Calculated properties

When an ultrathin sheet of orthorhombic AuAsTe (#29) (thickness 1 layer) is calculated with HISS, the calculated band gap is 1.24 eV.
We ran HISS+SOC on an ultrathin sheet of monoclinic Bi5SbS3Te6 (#8) (2-layer-thick film) (remark: doubtful: the gap is so narrow that the bands may be crossed or inverted) and found that its calculated band gap is 0.10 eV.
We ran HSE06 on tetragonal ZnAg2Ba2O2Se2 (#139) and found that its calculated band gap is 1.43 eV.
When monoclinic Co3Sc6As2P (#5) is calculated with BLYP, the calculated band gap is 0.00 eV.
When rhombohedral Al4Cu2Fe (#166) is calculated with HSE06, the calculated band gap is 0.00 eV.
When the (110) surface of LuAlSi (Cmcm) (14.7 Å film) is calculated with HSE06, the calculated band gap is 0.00 eV.
We ran HSE06 on a (110) film of AgBSe2 (about 8 Å thick (on the ordered crystal's own axes), with S for the outermost Se) and found that its calculated band gap is 2.66 eV.
We ran HSE12s on the (1 0 0) surface plane of orthorhombic AlNi3 (#59) (4.0 Å slab) and found that its calculated band gap is 0.00 eV. Experiment gives bulk AlNi3 (Cu3Au type, Pm-3m) a band gap of 0 eV (a metal, no gap).
We ran r2SCAN on PdAuAg4 (C2/m) and found that its calculated band gap is 0.00 eV.
When monoclinic ordered Hf0.5Zr0.5S3 (#6) is calculated with HSE06+D3(BJ), the calculated band gap is 1.86 eV.
When the (0 0 1) surface plane of cubic NpSe (#225) (11.4 Å slab) is calculated with LDA, the calculated band gap is 0.00 eV.
When the (10-10) surface plane of trigonal Pd2ZrBaSb2 (#164) (11.8 Å slab) is calculated with r2SCAN, the calculated band gap is 0.00 eV.